Formula; Space group; Method; Cell volume per atom [Å^3/atom]
YScSe3; Fddd; r2SCAN+rVV10; 26